First-principles data

HfSi (001)/YTaO4 (010) stack | r2SCAN+rVV10 with HSE06 band edges (remark: this method failed a lab check: a barrier's change between two metals on one substrate) | electron barrier 0.39 eV | hole barrier 5.24 eV
crystalline Hf3Nb on amorphous Al2O3 with 7 O/nm² between them | r2SCAN (remark: a learned potential made the glass; this method failed its lab check) | effective work function 3.692 eV
Fe (110)/tetragonal zirconia-structured ZrO2 (001) | r2SCAN+rVV10 with HSE06 band edges | electron barrier 1.24 eV
junction between Ga0.4375Al0.5625N and GaN, strained to AlN (0001) | HSE06 with spin–orbit coupling (remark: this method failed a lab check: barrier for holes) | hole barrier from the first layer into the second -0.524 eV
WN on AlGaN2(0001) | r2SCAN with HSE06 band edges (remark: this method failed its lab check) | electron barrier 0.80 eV | hole barrier 3.38 eV
zinc-blende BN (110) deposited on trigonal GeO2 (10-11) | r2SCAN+rVV10 with HSE06 band edges | valence offset (film less substrate) 1.54 eV | conduction offset (film less substrate) 1.90 eV
GaS on ZrNBr | r2SCAN+rVV10 with HSE06 band edges | electron barrier from the lower sheet into the upper 0.906 eV
Li as an interstitial at the interface of SiO2 on Si(001), graded model, 1.69×10¹⁴ per cm² | r2SCAN (remark: includes band bending; a lone dopant may differ; an idealized interface; this method failed its lab check) | potential step from the dopant (rise of SiO2's bands against Si's) -2.05 eV
Mo3Os on amorphous Al2O3 | r2SCAN with HSE06 band edges (remark: a learned potential made the glass; doubtful) | hole barrier 4.448 eV
YNiBi (110)/Sb2S3 (100) interface | r2SCAN+rVV10 | work of separation 1.32 J/m² | shortest distance across 2.15 Å | interface dipole -1.07 eV
SbI3 (10-11) deposited on YTaO4 (010) | r2SCAN+rVV10 with HSE06 band edges | valence offset (film less substrate) 1.95 eV | conduction offset (film less substrate) -1.49 eV
rhombohedral InSe (0001)/Pb3O4 (110) interface | r2SCAN+rVV10 | work of separation 0.25 J/m² | shortest distance across 3.14 Å | interface dipole 0.07 eV